## BaPdO3 in P63mc
AM05 results
conduction-band effective mass: 1.65 m_e

## cubic double perovskite strontium aluminum tantalate, (110)-plane biaxial strain: +1%
vdW-DF3-opt2 results
conduction-band effective mass: 0.83 m_e

## C26H26Br2N2S3 in P-1
MS0 results
conduction-band effective mass: 1.94 m_e

## LiAgGaBO₄ in I4̄
DFT-PBEsol results
conduction-band effective mass: 0.39 m_e